Calculated properties

Calculations on IO2F [P212121] with r²SCAN+rVV10 yield a bulk modulus K of 28 GPa.